Calculations on AgAlS2 (P3m1) ((11-20) in-plane biaxial strain of -1.6%) with HSE06 yield a strain perpendicular to the (11-20) plane of 1.327 %.
Calculations on CdZn2S3 (P3m1) (+1.6% biaxial strain in the (11-20) plane) with PBEsol yield a strain perpendicular to the (11-20) plane of -1.325 %.
With HSE06, we obtain for Be2Zn3Se4Te (R3m) ((11-20) in-plane biaxial strain of -2%) a strain perpendicular to the (11-20) plane of 1.421 %.
Calculations on Nb2V3Al (R-3m) ((11-20) in-plane biaxial strain of -1.2%) with r2SCAN yield a strain perpendicular to the (11-20) plane of 1.296 %.
Calculations on Hg4Se3Te (R3m) ((11-20) in-plane biaxial strain of +1.2%) with r2SCAN yield a strain perpendicular to the (11-20) plane of -1.235 %.
With r2SCAN, we obtain for LaIrH6 (R-3m) ((11-20) in-plane biaxial strain of +2.4%) a strain perpendicular to the (11-20) plane of -1.186 %.
With HSE06, we obtain for ZnO (P63mc) ((11-20) in-plane biaxial strain of -0.5%) a strain perpendicular to the (11-20) plane of 0.536 %.
With r2SCAN, we obtain for MgLaCuP2 (P3m1) ((11-20) in-plane biaxial strain of -0.8%) a strain perpendicular to the (11-20) plane of 0.520 %.
Calculations on InGa2Al3Sb6 (P3m1) ((11-20) in-plane biaxial strain of +2%) with r2SCAN yield a strain perpendicular to the (11-20) plane of -1.063 %.
With r2SCAN, we obtain for ZnGa4P4S (R3m) (+1.5% biaxial strain in the (11-20) plane) a strain perpendicular to the (11-20) plane of -0.751 %.
Calculations on FeB (P-6m2) ((11-20) in-plane biaxial strain of +0.75%) with r2SCAN yield a strain perpendicular to the (11-20) plane of -0.549 %.
Calculations on MoN (P63/mmc) ((11-20) in-plane biaxial strain of -2.4%) with r2SCAN yield a strain perpendicular to the (11-20) plane of 1.809 %.
Calculations on Cd2Zn3Se3Te2 (R3m) ((11-20) in-plane biaxial strain of -1%) with r2SCAN yield a strain perpendicular to the (11-20) plane of 0.881 %.